crystal; symmetry; system; functional; remark; result
β-yttrium fluoride; -; substitutional hafnium impurity at the yttrium site (Hf_Y); r2SCAN with HSE06 band edges; -; full width at half maximum of the emission band at 300 K for hole capture at charge 0 0.80 eV
TiCoSi; Pnma; dilute Ga solute; r²SCAN; it replaces Si; "enthalpy of solution at saturation 0.55 eV; solute misfit volume 2.8 Å³ per solute atom"
m-hafnium oxide; -; substitutional lead impurity at the hafnium site (Pb_Hf); r2SCAN with HSE06 band edges; further charges may be stable; full width at half maximum of the emission band at 300 K for hole capture at charge -2 0.59 eV
BaHf(BO3)2; R-3c; -; r2SCAN with HSE06 band edges; only lower bounds; "Fermi-level limit for hole doping measured upward from the top of the valence band 0.90 eV; n-type Fermi-level limit below the conduction band edge 1.36 eV"